## InNa$_3$O$_2$ (Pmmm, no. 47)
GGA-PBE results
density of states within about 0.4 eV of the Fermi level: 0.252 states/eV per atom

## ZrNbCN (P4/mmm, no. 123)
GGA-PBE results
density of states within about 0.4 eV of the Fermi level: 0.377 states/eV per atom

## Ag$_2$Cu$_3$Se$_4$ (P$\bar{4}$3m, no. 215), neutral Ag vacancy (VAg) (site 2 of 2), 36-atom host supercell
GGA-PBE results
density of states within about 0.4 eV of the Fermi level: 0.704 states/eV per atom

## ScTiN2 (Pmmn), Zr substituting for Ti, 1 in 8
GGA-PBE results
density of states within about 0.4 eV of the Fermi level: 0.295 states/eV per atom